DFT results

[r2SCAN+D3(BJ)] Ag2Cu2LaMg [P-3m1, #164], on the lattice of MgLaAg2Zn2: electronic density of states near the Fermi level (within about 0.2 eV) = 0.402 states/eV per atom
[HSE06] EuGe2-type barium disilicide, +3.6% shear strain between [0001] and [1-100]: calculated bandgap energy = 0.00 eV; vs measured: unstrained BaSi2 (Pnma): band gap 1.3 eV
[r²SCAN] La4CS2 [Cmmm]: volume = 28.0 Å^3/atom
[vdW-DF-cx] BrHIY [P63mc, #186], at 1 GPa: volume = 22.9 Å^3/atom
[BEEF-vdW] Ge2HfPt4Y [P-6m2, #187]: volume = 18.4 Å^3/atom
[r2SCAN-L] CHf2N3Nb2 [P4/mmm, #123]: calculated bandgap energy = 0.00 eV
[r2SCAN+D3(BJ)-ATM] ordered Sr2In0.5Ga2.5Si [Imm2, #44]: E_form = -0.55 eV atom⁻¹
[GGA-PBEsol] B2RuTi2 [P4/mbm, #127] (remark: doubtful): phonon-limited in-plane resistivity ρab at 300 K = 40.42 μΩ·cm, ρph(300 K) along c = 15.57 μΩ·cm, electron-phonon coupling parameter = 0.142, electronic MFP λe (T = 300 K) = 20.61 nm
[rSCAN] Ga2OSc6 [Fm-3m, #225]: electronic density of states near the Fermi level (within about 0.2 eV) = 1.032 states/eV per atom
[MACE-MPA-0 (machine-learned potential)] ordered Hf0.5Zr0.5TaGe [I4mm, #107], +1% uniaxial strain along [110]: energy difference ΔE with respect to the unstrained lattice = 1.684 meV per atom, uniaxial stress (tension positive) = 2.862 GPa
[WC] AgGaZr2 [P4/mmm, #123]: E_form = -0.36 eV atom⁻¹
[GGA-PBEsol] HfZr2SiO8 [P-42m]: conduction-band effective mass = 2.01 mₑ
[RPA@r2SCAN] Pd2Ga3 [P-3m1]: E_form = -0.57 eV atom⁻¹
[LDA] LaZrCo2Si2 [P-3m1]: electronic density of states near the Fermi level (within about 0.2 eV) = 0.830 states/eV per atom
[PET-OMat-S (machine-learned potential)] Mo2RhV [P4/mmm, #123]: elastic constant C44 = 75.59 GPa, ν_VRH = 0.385, longitudinal wave velocity of the polycrystalline aggregate = 5.660 km/s, polycrystalline shear wave velocity = 2.451 km/s, Debye temperature from elastic constants = 336.1 K
[optPBE-vdW] Au8HfScZn2 [P-1, #2]: volume = 18.2 Å^3/atom
[HSE06] Cd4RhSc [F-43m, #216]: volume = 19.5 Å^3/atom
[GGA-PBEsol] Cl6LiSrTl [P312, #149]: elastic constant C13 = 13.02 GPa, elastic constant C33 = 28.35 GPa, elastic constant C44 = 4.08 GPa, ν_VRH = 0.403, longitudinal wave velocity of the polycrystalline aggregate = 2.691 km/s, polycrystalline shear wave velocity = 1.086 km/s
[LDA] ordered CaZn2Al1.5Ga0.5 [C222, #21]: volume = 17.9 Å^3/atom
[MS-PBEl] Cs2F5Zn [P4/mmm, #123], -1% biaxial strain in the (001) plane: energy difference ΔE with respect to the unstrained lattice = 0.720 meV per atom, average in-plane normal stress (+ tensile, − compressive) = -0.317 GPa
[HISS] ordered Cd0.5Hg0.5Se0.5S0.5 [Cc, #9]: calculated bandgap energy = 1.31 eV
[GGA-PBEsol] BaN2Ta [R-3m, #166]: lowest Γ-point phonon frequency excluding acoustic modes (imaginary reported as negative) = 70.69 cm⁻¹
[RPA@r2SCAN] NbP2V [P-3m1, #164]: E_form = -0.92 eV atom⁻¹
[OFR2] Sc2CS [I-42d]: conduction-band effective mass = 0.50 mₑ